Computed values

With r2SCAN+U, we obtain for the MgNiO2 (001) surface [I41/amd, #141] (top layer MgNiO2, then MgNiO2, from the bulk band edges) an ionization potential (IP) of 5.16 eV.

With DFT (r2SCAN), we obtain for the Ba2V3O9 (001) surface [P21, #4] (top layer O, then BaO, from the bulk band edges) an ionization potential (IP) of 4.70 eV.

Calculations on the ordered CuAlSe1.5S0.5 (20-1) surface [C2, #5] (top layer Se, then Al, from the bulk band edges) with hybrid DFT (HSE06) yield an ionization potential (IP) of 6.02 eV.

With hybrid DFT (HSE06), we obtain for the ordered CuGa0.5Al0.5Se2 (102) surface [I-42m, #121] (top layer Cu2GaAlSe4, then Cu2GaAlSe4, from the bulk band edges) an ionization potential (IP) of 5.67 eV.

With r2SCAN+rVV10, we obtain for the ordered CdTe0.875Se0.125 (100) surface [F-43m, #216] (top layer a half layer of Cd, then 4 Te, from the bulk band edges) an ionization potential (IP) of 5.32 eV.

Calculations on the (01-12) surface of Ca4RuO6 [R-3c] (ending in half a plane of Ca over O, from the bulk band edges) with DFT (r2SCAN) (remark: The ionisation energy lies outside the usual range, so it may be wrong) yield an ionization potential (IP) of 1.37 eV.

Calculations on the triclinic WO3 (010) surface [P-1, #2] (top layer 2 O, then W2O3, from the bulk band edges) with DFT (r2SCAN) yield an ionization potential (IP) of 8.13 eV.

Calculations on the (010) surface of NaIO2F2 [Cmcm] (ending in 2 O over IF2, from the bulk band edges) with hybrid DFT (HSE06) yield an ionization potential (IP) of 9.07 eV.

With r2SCAN+rVV10, we obtain for the (011) surface of RbGd2CuSe4 [Cmcm] (ending in Se over Rb and Gd, from the bulk band edges) an ionization potential (IP) of 3.99 eV.

With DFT (r2SCAN), we obtain for the Ag2TeO3 (010) surface [P21/c, #14] (top layer O, then Ag, from the bulk band edges) an ionization potential (IP) of 6.39 eV.

Calculations on the LaI3 (001) surface [Cmcm, #63] (top layer I, then LaI, from the bulk band edges) with r2SCAN+rVV10 yield an ionization potential (IP) of 6.41 eV.

Calculations on the (10-1) surface of Rb3NaTiO4 [P21/c] (ending in Na over Rb, from the bulk band edges) with DFT (r2SCAN) yield an ionization potential (IP) of 4.00 eV.

With DFT (r2SCAN), we obtain for the (011) surface of Ga3AlO6 [P-1] (ending in Ga over O, from the bulk band edges) an ionization potential (IP) of 8.20 eV.

Calculations on the Sr5Mo2N7 (010) surface [P-1, #2] (top layer Sr, then N and N, from the bulk band edges) with DFT (r2SCAN) yield an ionization potential (IP) of 1.81 eV.

With DFT (r2SCAN), we obtain for the BaZn(CO3)F2 (0001) surface [P63/m, #176] (top layer ZnCO3, then F, from the bulk band edges) an ionization potential (IP) of 7.00 eV.

Calculations on the (001) surface of K2SnSe3 [P-1] (ending in Se over K, from the bulk band edges) with hybrid DFT (HSE06) yield an ionization potential (IP) of 5.37 eV.

With DFT (r2SCAN), we obtain for the ordered BaZr0.125Ti0.875O3 (100) surface [I4mm, #107] (top layer Ba8O8, then ZrTi7O16, from the bulk band edges) an ionization potential (IP) of 3.06 eV.

Calculations on the Ba2SiTe2Se2 (011) surface [P21/m, #11] (top layer BaTe, then Se, from the bulk band edges) with hybrid DFT (HSE06) yield an ionization potential (IP) of 4.73 eV.

Calculations on the (010) surface of Sc2W3O12 [Pbcn] (ending in 4 O over W and 2 W, from the bulk band edges) with hybrid DFT (HSE06) yield an ionization potential (IP) of 10.96 eV.

With DFT (r2SCAN), we obtain for the KAuO2 (010) surface [Pmmm, #47] (top layer a half layer of K, then AuO2, from the bulk band edges) an ionization potential (IP) of 2.96 eV.

Calculations on the Ba2Zn3As2O2 (103) surface [I4/mmm, #139] (top layer BaZn, then As, from the bulk band edges) with DFT (r2SCAN) yield an ionization potential (IP) of 3.01 eV.

Calculations on the LuVO3 perovskite (100) surface (top layer 2 O, then Lu, from the bulk band edges) with hybrid DFT (HSE06) yield an ionization potential (IP) of 4.99 eV.

With DFT (r2SCAN), we obtain for the Ag3HfF7 (010) surface [Cm, #8] (top layer AgF, then F, from the bulk band edges) an ionization potential (IP) of 6.62 eV.

With hybrid DFT (HSE06), we obtain for the BaNb10SiO19 (0001) surface [P63, #173] (top layer a half layer of Ba, then 3 O, from the bulk band edges) an ionization potential (IP) of 5.05 eV.

Calculations on the K2NdP2S7 (001) surface [P21/c, #14] (top layer KS, then P, from the bulk band edges) with hybrid DFT (HSE06) (remark: 4f levels left out) yield an ionization potential (IP) of 6.10 eV.

With hybrid DFT (HSE06), we obtain for the BiMg2MnO6 (2-1-13) surface [R3, #146] (top layer Bi, then 2 O, from the bulk band edges) an ionization potential (IP) of 4.55 eV.

Calculations on the ordered Hg0.5Zn0.5S (30-1) surface [Cm, #8] (top layer Hg2Zn2S3, then S, from the bulk band edges) with hybrid DFT (HSE06) yield an ionization potential (IP) of 6.41 eV.

With DFT (r2SCAN), we obtain for the (001) surface of δ-Y2S3 [P21/m] (ending in YS over S, from the bulk band edges) an ionization potential (IP) of 5.37 eV.

Calculations on the (001) surface of Mg3SeS2 [Immm] (ending in half a plane of MgSe over S, from the bulk band edges) with DFT (r2SCAN) yield an ionization potential (IP) of 5.61 eV.

Calculations on the low-temperature monoclinic BaBiO3 (10-1) surface [P21/c, #14] (top layer a half layer of O, then O, from the bulk band edges) with DFT (r2SCAN) yield an ionization potential (IP) of 4.56 eV.

Calculations on the BaMnSbF (101) surface [P4/nmm, #129] (top layer Sb, then MnF, from the bulk band edges) with r2SCAN+rVV10 yield an ionization potential (IP) of 4.42 eV.

With hybrid DFT (HSE06), we obtain for the (011) surface of Sb8Se3S9 [P-1] (ending in 2 S over Se, from the bulk band edges) an ionization potential (IP) of 6.23 eV.